First-principles data

Compound, Space group, Case, lab value, Method, Theoretical smallest direct gap [eV]
ordered Cd0.6Mg0.4Se0.8Te0.2, R3m, -, -, GGA-PBEsol, 0.287
33R-SiC, -, -, "SiC (3C, F-43m): smallest direct gap 6.0 eV (298 K)", EV93, 3.288
C6H6IP, P21/m, -, -, r2SCAN+D3(BJ), 3.063
C10H6O2, P-1, -, -, HSE06+D3, 3.833
Si, C2/m, +2.4% biaxial strain in the (010) plane, "unstrained Si (diamond structure, Fd-3m): smallest direct gap 3.35 eV (at Gamma point)", evGW@r2SCAN, 1.695
ordered In0.75Al0.25P0.5Sb0.5, Amm2, -, -, HSE, 0.647
C24H18N6, P-1, "+2.4% biaxial strain in the (010) plane, other dimensions held", -, SCC-DFTB+LJ (tight binding), 0.279
CaSnF6, Fm-3m, -, -, HSE, 8.005
LaGaN2, P3121, -2.4% uniaxial strain along [0001], -, GGA-PBEsol, 2.822
Y2O2Te, I4/mmm, -1% biaxial strain in the (110) plane, -, GGA-PBEsol, 2.202
Cu2CaGeTe4, I-42m, -, -, HSE, 1.536
SrCd2As2, P-3m1, +0.8% uniaxial strain along [0001], -, DFT-LDA, 0.251